Simulation summary

| compound | symmetry | system | theory | remark | transition level above valence band (+3/+1) [eV] |
|---|---|---|---|---|---|
| θ-aluminum(III) oxide | C2/m, No. 12 | vacancy-hafnium pair (V(O)–Hf(Al)) | DFT (r2SCAN) | Hf_Al–v_O(+3) is lower with its parts further apart | 1.78 |